K$_{2}$CeSi$_{3}$O$_{9}$ (P6$_{3}$/m)
functional: r²SCAN
r2SCAN band gap without spin-orbit coupling: 2.38 eV

ordered Hg$_{0.5}$Cd$_{0.5}$Br$_{2}$ (P$\bar{4}$m2)
functional: r²SCAN
r2SCAN band gap without spin-orbit coupling: 2.15 eV